The (101) surface of Ba3CaMg2 (space group P4/mmm) (8.2 Å film) was studied in r²SCAN, where its work function Φ equals 2.56 eV.
A (010)-oriented surface of CuInGa3 (space group P21/m) (slab thickness = 5.8 Å) was studied in HSE06, where its work function Φ equals 4.42 eV.
A (100)-oriented surface of V2MoB4 (space group Immm) (slab thickness = 7.5 Å) was studied in HSE12s, where its work function Φ equals 4.62 eV.
A (101)-oriented surface of Sc5Ru4Au (space group P4/mmm) (slab thickness = 9.4 Å) was studied in HSE06, where its work function Φ equals 3.35 eV.
Within optPBE-vdW, the (100) surface of BaPt4Si4 (space group I4/m) (8.4 Å film) is found to have a work function Φ of 4.38 eV.
Within SOGGA, the (11-20) surface of TaCoNiSi3 (space group R3m) (7.7 Å film) is found to have a work function Φ of 4.52 eV.
A (100) film of TiWCu (thickness: approx. 8 Å, indexing: ordered cell, substitution: Pt for outermost Cu) was studied in N12, where its work function Φ equals 3.72 eV.
Within HSE06, a (0001) film of Ru2IrO6 (approximately 8 Å thick, {111} in cubic notation, with selenium replacing the outermost oxygen) (remark: doubtful: the cells may be in different spin or electronic states, so their differences needn't come from the stated change) is found to have a work function Φ of 5.31 eV.